Simulation summary

Compound & Case & Theory & Remark & Result \\
\hline
T-phase (P42/nmc) Hf0.5Zr0.5O2 (100) film with 8 layers of metal ions and vacuum on both sides & indexed on a 3.6 × 3.6 × 5.2 Å cell, Hf and Zr in alternate planes, with 1 HF taken up on each face per 37 Å² cell & one-shot HSE06 on r2SCAN+rVV10 orbitals and geometries & not checked against measurements; it may have no barrier to the lower form; sensitive to the arrangement of H; only metastable; the k-mesh can miss a band edge & EA (bulk band edge, mean of both faces) 2.33 eV \\
slab model of the orthorhombic Pca21 HfO2 (111) surface (free-standing, 10 cation layers) & polar axis c, with 1 × (OH⁻ added on the positive face and H⁺ added on the negative face) per 45 Å² cell & r2SCAN+rVV10 & not checked against measurements; sensitive to the arrangement of H; the k-mesh can miss a band edge & electron affinity χ of the positively poled surface, referenced to the bulk conduction band minimum 2.22 eV; electron affinity of the P− face measured from the bulk E_C 1.37 eV \\
isolated slab with 6 metal-atom layers built from bulk non-polar Pbcn ZrO2 in the (100) orientation & indexed on a 5.0 × 5.6 × 5.2 Å cell, with 1 HF taken up on each face per 29 Å² cell & HSE06 on r2SCAN+rVV10 geometries & not checked against measurements; the Pbcn crystal isn't quite a minimum; sensitive to the arrangement of H; the k-mesh can miss a band edge & EA (bulk band edge, mean of both faces) 3.04 eV \\
a free-standing (0001) film of 4 cation layers cut from hexagonal (P-3m1) La2O3 & indexed on a 3.9 × 3.9 × 6.1 Å cell, 2×2 cell, with 3 NH3 taken up on each face per 53 Å² cell & one-shot HSE06 on r2SCAN+rVV10 orbitals and geometries & not checked against measurements; the lowest empty level may be a vacuum state; sensitive to the arrangement of H; the k-mesh can miss a band edge & electron affinity referenced to the mean vacuum level of the two surfaces 0.62 eV; calculated band gap (counting any surface states) 4.08 eV \\
unsupported 6-cation-layer slab model of the rutile (P42/mnm) TiO2 (100) surface & 2×2 cell, with 5 HF taken up on each face per 54 Å² cell & r2SCAN+rVV10 & not checked against measurements; some molecules are loosely bound and turn easily; sensitive to the arrangement of H; the k-mesh can miss a band edge & EA (bulk band edge, mean of both faces) 4.96 eV \\
6-cation-layer free-standing (100) slab of α-PbO2-structured GeO2 (Pbcn) & indexed on a 4.3 × 5.3 × 4.8 Å cell, with 1 HF taken up on each face per 25 Å² cell & r2SCAN+rVV10 & not checked against measurements; sensitive to the arrangement of H; the k-mesh can miss a band edge & EA (bulk band edge, mean of both faces) 6.31 eV \\